Computed values

monoclinic ZrSnSe$_{4}$ [P2$_{1}$/m, No. 11] by TASK (remark: doubtful) => electron effective mass m* 0.90 m_0